{"compound": "Ba₄I₅P", "space_group": "C2/m", "method": "PET-OMat-S (machine-learned potential)", "formation energy per atom [eV atom⁻¹]": -1.74}
{"compound": "Sc₆Si₂SnTe₃", "space_group": "C2/m", "method": "rev-vdW-DF2", "remark": "doubtful: it includes the strain energy of another functional's geometry", "formation energy per atom [eV atom⁻¹]": -0.95}
{"compound": "Sr4Sc4InGa3", "space_group": "I4mm", "method": "PET-MAD-S 1.6 (machine-learned potential)", "formation energy per atom [eV atom⁻¹]": -0.50}
{"compound": "intermetallic CoNiFe", "space_group": "Imm2", "method": "GAM", "remark": "doubtful: it includes the strain energy of another functional's geometry", "formation energy per atom [eV atom⁻¹]": 0.00}
{"compound": "thallium indium bismuth sulfide TlInBi₂S₄", "space_group": "R3̄m", "system": "periodic 1/1 multilayer", "method": "r2SCAN+rVV10+SOC", "formation energy per atom [eV atom⁻¹]": -0.43}
{"compound": "niobium iron phosphide NbFeP", "space_group": "F4̄3m", "method": "r2SCAN", "formation energy per atom [eV atom⁻¹]": -0.64}
{"compound": "rhenium aluminum boride ReAlB₄", "space_group": "P6/mmm", "method": "MS-PBEl", "formation energy per atom [eV atom⁻¹]": 0.10}
{"compound": "AgAsO₄Zn", "space_group": "I4̄", "method": "r2SCAN", "formation energy per atom [eV atom⁻¹]": -1.24}
{"compound": "intermetallic HfIn₂Sn", "space_group": "I4̄m2", "method": "PET-OMat-S (machine-learned potential)", "formation energy per atom [eV atom⁻¹]": -0.08}
{"compound": "intermetallic Pt₂CoAl₃", "space_group": "P4/mmm", "method": "optB88-vdW", "formation energy per atom [eV atom⁻¹]": -0.84}
{"compound": "K4ZnSb2", "space_group": "R-3m", "method": "vdW-DF-cx", "formation energy per atom [eV atom⁻¹]": -0.45}
{"compound": "HgBe4SSe4", "space_group": "R3m", "method": "SOGGA", "formation energy per atom [eV atom⁻¹]": -0.59}